First-principles data

crystal & case & theory & remark & result \\
\hline
amorphous SiO$_{2}$ with 4.1 OH/nm² & reaction O-H* + Ru(PhEt)(Et-chd) → O-Ru(PhEt)(Et-chd·H)* (Ru(PhEt)(Et-chd) = (1-ethyl-1,4-cyclohexadiene)(ethylbenzene)ruthenium), simulation cell cross-section 1.45 nm² & optB88-vdW//r2SCAN+rVV10 & r2SCAN+rVV10 missed its lab check on barriers; a higher saddle may lie on the way; a lower path may exist; an approximate top, which may be no true saddle; one patch of a glass that a learned potential made; the slab has a lower form & ΔE$_{TS}$ (vs. separated reactants) -1.17 eV \\
amorphous Si3N4 & reaction Si-N + H2 → Si-H + H-N of one molecule with one Si-N bond, at one 1.79 Å bond picked for a low transition state, with the attacked Si bonded to 4 N, and the leaving N to 3 Si at angles of 108° and 123° to the bond & r2SCAN+rVV10 & barely checked against measurements; a learned potential made the glass; other bonds change too; probably about 0.2 eV too low, to judge by coupled cluster on molecules & E$_{TS}$ (vs. free gas + empty glass) 1.50 eV; activation barrier ΔE‡ referenced to the molecule's most stable precursor state at the bond 0.65 eV \\
clean (0001) surface of ruthenium & reaction Ru(chd)(CO)3 → C9H7O3Ru* + H* (by C-H scission; Ru(chd)(CO)3 = tricarbonyl(1,3-cyclohexadiene)ruthenium) at a full inhibitor layer of butanethiol (bound by BuSH → C4H9S* + ½ H2; 5.7 per nm²), simulation cell cross-section 1.57 nm² & rev-vdW-DF2//r2SCAN+rVV10 & not checked against measurements; from a constrained structure, not a true saddle & ΔE$_{TS}$ (vs. separated reactants) 5.66 eV; surface reaction barrier starting from the adsorbed state 6.05 eV; ΔE‡ shift of the TS level by the inhibitor (inhibited − uninhibited, best site on each) 8.06 eV \\
clean (110) surface of tungsten & reaction MoCl5 → MoCl4* + Cl* at a full inhibitor layer of hexafluoroacetylacetone (enol) (bound by Hhfac → C5HO2F6* + ½ H2; 2.0 per nm²), less one molecule per cell,, simulation cell cross-section 1.48 nm² & optB88-vdW//r2SCAN+rVV10 & not checked against measurements; from a constrained structure, not a true saddle & ΔE$_{TS}$ (vs. separated reactants) -5.57 eV; ΔE‡ shift of the TS level by the inhibitor (inhibited − uninhibited, best site on each) 0.42 eV \\
amorphous HfO$_{2}$ with 6.7 OH/nm² & reaction O-H* + BCl3 → O-BCl2* + HCl, simulation cell cross-section 1.19 nm² & rev-vdW-DF2//r2SCAN+rVV10 & r2SCAN+rVV10 missed its lab check on barriers; one patch of a glass that a learned potential made; the products lie above the transition state; the saddle covers only an earlier part of the step & ΔE$_{TS}$ (vs. separated reactants) -1.66 eV \\